{"formula": "K6O2Se", "sg": "P-31m, #162", "case": "(11-20) surface, 6.9 Å film", "xc": "HISS+SOC", "calculated smallest direct gap [eV]": 2.143}